Q: What does r2SCAN give for Hf5Si3 (space group P63/mcm)?
A: The mean density of states in a window of roughly ±0.4 eV centred on EF is 0.453 states/eV per atom.

Q: What does r2SCAN give for indium substituting for tin (In_Sn) in SnIrZr (space group P-62c) (sublattice concentration 1/12)?
A: The mean density of states in a window of roughly ±0.4 eV centred on EF is 0.347 states/eV per atom.

Task: estimate the r2SCAN result for tantalum substituting for hafnium (Ta_Hf) in Ga6MoHf (space group P4/mmm) (sublattice concentration 1/4).
Answer: mean density of states in a window of roughly ±0.4 eV centred on EF 0.374 states/eV per atom

Q: What does AM05 give for Zn2Au3Sr (space group P6/mmm)?
A: The mean density of states in a window of roughly ±0.4 eV centred on EF is 0.405 states/eV per atom.